Simulation summary

Calculations on niobium ad-atom on a single freestanding sheet of 2H-phase WSe<sub>2</sub> with r2SCAN+rVV10 yield a stable defect charge q (E<sub>F</sub> = midgap) of 0.00 e. With HSE06, we obtain for a single Au atom adsorbed on a free-standing 2H-WS<sub>2</sub> monolayer at +2% biaxial strain a stable defect charge q (E<sub>F</sub> = midgap) of 0.00 e, a highest stable charge state of 1 e and a most negative thermodynamically stable charge of 0.00 e. With rev-vdW-DF2, we obtain for substitutional Hf on the Pt site in freestanding 1T-PtSe<sub>2</sub> monolayer a stable defect charge q (E<sub>F</sub> = midgap) of 0.00 e. With dielectric-dependent range-separated hybrid r2SCAN, we obtain for germanium ad-atom on a single freestanding sheet of 2H-phase MoSe<sub>2</sub> a stable defect charge q (E<sub>F</sub> = midgap) of 0.00 e, a highest stable charge state of 2 e and a most negative thermodynamically stable charge of 0.00 e. With dielectric-dependent range-separated hybrid r2SCAN, we obtain for Nb-for-Pd substitution in suspended single-layer penta-PdSe<sub>2</sub> a stable defect charge q (E<sub>F</sub> = midgap) of 0.00 e, a highest stable charge state of 1 e and a most negative thermodynamically stable charge of -1 e. Calculations on Se site substituted by CH in free-standing 2D 1T-HfSe<sub>2</sub> with dielectric-dependent range-separated hybrid r2SCAN yield a stable defect charge q (E<sub>F</sub> = midgap) of -1 e, a highest stable charge state of 1 e and a most negative thermodynamically stable charge of -1 e. Calculations on interstitial Mo inside the layer in free-standing monolayer MoSi2N4 with dielectric-dependent range-separated hybrid r2SCAN (remark: a charge is only barely stable) yield a stable defect charge q (E<sub>F</sub> = midgap) of 0.00 e, a highest stable charge state of 2 e and a most negative thermodynamically stable charge of -1 e. With HSE06, we obtain for h-BN (monolayer, free-standing), defect: Ru_B a stable defect charge q (E<sub>F</sub> = midgap) of 0.00 e, a highest stable charge state of 1 e and a most negative thermodynamically stable charge of -1 e. With dielectric-dependent range-separated hybrid r2SCAN, we obtain for a Mo-site Nb next to a S-site F in an unsupported 2H-MoS<sub>2</sub> monolayer (remark: a charge is only barely stable) a stable defect charge q (E<sub>F</sub> = midgap) of 0.00 e, a highest stable charge state of 1 e and a most negative thermodynamically stable charge of -1 e. With r2SCAN+rVV10, we obtain for OH on As's site in free-standing monolayer arsenene (buckled honeycomb) a stable defect charge q (E<sub>F</sub> = midgap) of 0.00 e. Calculations on Ag adatom on a freestanding InSe monolayer with r2SCAN+rVV10 yield a stable defect charge q (E<sub>F</sub> = midgap) of 1 e. With rev-vdW-DF2, we obtain for N on Te's site beside N on Te's site in the same plane in free-standing monolayer 2H-MoTe2 a stable defect charge q (E<sub>F</sub> = midgap) of 0.00 e. Calculations on sulfur substituting for selenium in a free-standing black-phosphorus-like puckered GeSe monolayer with rev-vdW-DF2 yield a stable defect charge q (E<sub>F</sub> = midgap) of 0.00 e. With rev-vdW-DF2, we obtain for adsorbed Pt atom (Pt_ad) on free-standing monolayer 1T-ZrS<sub>2</sub> a stable defect charge q (E<sub>F</sub> = midgap) of 0.00 e. Calculations on chromium replacing silicon (Cr<sub>Si</sub>) in sinoite (Si<sub>2</sub>ON<sub>2</sub>) (Δμ<sub>i</sub> = 0 for all elements, relative to the elemental phases) with HSE06 (remark: a hybrid suits this metal reservoir poorly; not checked against measurements) yield a q minimizing the formation energy E<sub>f</sub>(q) at E<sub>F</sub> = E<sub>g</sub>/2 above the VBM of -1 e.